First-principles data

According to MACE-MPA-0 (machine-learned potential), Bi substituting for Ge in NbGe2 (space group P3212) (1 in 18) has a substitution energy of 1.69 eV.
At the rev-vdW-DF2 level, AlInSe5 (space group Cc) shows a mean electron effective mass of 0.27 electron masses.
According to HSE06, the point defect Cuᵢ[0] in BaRuPtO₆ (space group #149) (27-atom cell, from the pure elements) (remark: doubtful: it includes the strain energy of another functional's geometry) has a formation energy of -2.22 eV.
According to r2SCAN+SOC, a (100)-oriented surface of Mo₅Ag (space group #12) (7.7 Å film) has a surface energy of 2.66 J/m².
According to r2SCAN, the point defect Fe_{Co} in filled skutterudite Co₄SnSb₁₂ (1 in 8) (remark: doubtful: the cells may differ in a second way, such as a distortion that only some of them made, so their differences needn't come from the stated change) has a lattice constant a of 9.147 Å, a mean distance from the doped site to its 6 nearest neighbours of 2.593 Å and a change in volume per atom of 0.281 %.
At the SevenNet-0 (machine-learned potential) level, a (11-20)-oriented surface of CdGa₂HfO₆ (space group #164) (5.1 Å film) shows a surface energy of 0.77 J/m².
According to SCAN+rVV10, the point defect Pt_{Co} in FeCoAl₂ (space group #123) (1 in 8) (remark: doubtful) has a density of states within about 0.4 eV of the Fermi level of 0.430 states/eV per atom, a spin polarisation near the Fermi level of -45.77 %, a net spin moment of the cell of 3.13 μB and a largest spin moment on one atom of 0.977 μB.
At the r2SCAN+rVV10 level, the point defect Sb_{Mn} in Y₂ZnMnO₆ (space group #12) (1 in 4) shows a net spin moment of the cell of 10 μB and a largest spin moment on one atom of 3.382 μB.